Computed values

compound  symmetry  method  conduction-band effective mass [mₑ]
triclinic C₈H₈N₂OS  P-1  r2SCAN+rVV10  4.90
triclinic C₁₆H₁₂Cl₂O₂S  P-1  r2SCAN+rVV10  11.00
orthorhombic Ca₂ZnHfS₅  Cmc2₁  DFT (r2SCAN)  0.53
orthorhombic CdZn₃O₄  Pmn2₁  DFT (r2SCAN)  0.17
monoclinic Ca₄AsSe₂I  P2/m  r2SCAN+rVV10  0.42
C15H8ClNO2  P-1  r2SCAN+rVV10  9.20
CH2ClHgN5  P21/c  r2SCAN+rVV10  0.65
triclinic CaCuP₂O₇  P-1  DFT (r2SCAN)  20.00
triclinic CrTcO₄Cl  P-1  r2SCAN+U  11.00
Na6PbI8  Fm-3m  r2SCAN+rVV10  0.53
monoclinic praseodymium diarsenide  P2₁/c  DFT (r2SCAN)  0.40
rhombohedral Li₄RaAs₂  R-3m  DFT (r2SCAN)  0.41
monoclinic C₄H₈N₂O₆U  C2/c  r2SCAN+rVV10  36.00
orthorhombic BaPmAgTe₃  Cmcm  r2SCAN+rVV10  0.58
monoclinic GaPO₄·H₂O  C2/c  DFT (r2SCAN)  0.50
Fr2LiYbCl6  Fm-3m  r2SCAN+rVV10  11.00
hausmannite (trimanganese tetroxide)  -  r2SCAN+U  1.40
ferroelectric LiNbO3  R3c  DFT (r2SCAN)  1.60
monoclinic LiNiF₄  C2/m  r2SCAN+U  1.80
monoclinic C₁₃H₂₀Cl₂N₂Ru  Cc  r2SCAN+rVV10  5.70
tetragonal KUSi₂O₇  P4/mbm  r2SCAN+U  4.00
triclinic C₇H₈N₂OS₂  P-1  r2SCAN+rVV10  1.70
Co3TeO6  R3  r2SCAN+U  0.42
NiMn(OH)2Cl2  P3m1  r2SCAN+U+rVV10  4.80
monoclinic KTlWS₄  P2₁/m  r2SCAN+rVV10  1.10
tetragonal Eu(OH)Br·2H₂O  P4/nmm  r2SCAN+rVV10  0.43
monoclinic Rb₂BaAs₂O₆  C2/m  DFT (r2SCAN)  1.00
AgCrO2F2  P21/m  r2SCAN+U  6.00
rhombohedral Li₃TlCl₆  R3  DFT (r2SCAN)  1.50
tetragonal Cu₂HgO₄  I4₁/a  DFT (r2SCAN)  1.40
tetragonal FeClF  P4₂/mmc  r2SCAN+U  12.00
monoclinic C₇H₁₃NO₄  Pc  r2SCAN+rVV10  5.00